Computed values

ScInGe2O7 [C2] by r2SCAN => electron effective mass m* 0.39 m_0
V6N (vanadium nitride) [P-31m], same cell size and shape as Ti6N by HSE12s => calculated VBM–CBM gap 0.00 eV
Pb4Se3Te [Cmmm] by r2SCAN+SOC => formation energy -0.52 eV per atom
NbZr5C2N4 [Amm2] by HSE06 => calculated VBM–CBM gap 0.00 eV
Ag2MgSiSe4 [I-42m], +1.5% uniaxial strain parallel to [001] by HSE06 => average transverse strain -0.575 %
ordered TaAs0.5P0.5 [Cm] by r2SCAN+rVV10 => formation energy -0.85 eV per atom
Ge2STe [Cm] by PBEsol => cell volume per atom 22.8 A^3/atom
BaCF [C2/m] by rev-vdW-DF2 (remark: doubtful: it includes the strain energy of another functional's geometry) => formation energy -2.00 eV per atom
VNi [P21/m], -1.6% uniaxial strain along [010] by MEAM (force field) (remark: without LO-TO splitting) => ω_max(Γ) 358 1/cm
Fe2RuCoSr2Si4 [C222] by r2SCAN => lowest zone-center optical phonon frequency (negative if imaginary) 123.0 1/cm
ordered Ga0.5Al0.5As0.5Sb0.5 [R3m] by PBEsol => second-order elastic constant C44 29.79 GPa, Voigt-Reuss-Hill Poisson ratio ν_VRH 0.267, empirically estimated Vickers hardness 4.901 GPa, longitudinal sound velocity v_l (polycrystalline) 4.658 km/s, isotropic aggregate V_S 2.626 km/s, elastic-constant Debye temperature T_D 294.0 K
RbRhS2 (rubidium rhodium sulfide) [P-3m1] by PBEsol => cell volume per atom 20.8 A^3/atom
Ca2AlNbO6 (calcium aluminum niobium oxide) [Fm-3m] by r2SCAN (remark: doubtful) => hole effective mass m_h* harmonically averaged over directions 1.153 m_0
Ba-Mg-Ga-Al compound BaMg4Ga2Al [P4/mmm] by PET-OMAD-S (machine-learned potential) => bulk modulus 37 GPa
SnGeO3 [R3m] by BEEF-vdW => DOS near E_F (about ±0.4 eV) 0.235 states/eV per atom
Ca7LaZn2 [Amm2] by SevenNet-0 (machine-learned potential) => isotropic aggregate V_S 1.869 km/s, elastic-constant Debye temperature T_D 190.5 K